First-principles data

Crystal, Symmetry, Case, Method, Result, measured
6H-zinc monosulfide, -, started as P63mc (form 2), optB88-vdW, calculated band gap 1.98 eV, band gap 3.84 eV (6H)
rhombohedral Ta2MoCo9, R3m, +1.6% biaxial strain in the (0001) plane, DFT-LDA, average volume per atom 11.3 Å^3/atom, -
orthorhombic In2GaN2Sb, Imm2, -, DFT (PBEsol), calculated band gap 0.00 eV, -
K6Mn2O7, P21/c, -, PBE+U, formation energy per atom -1.77 eV per atom, -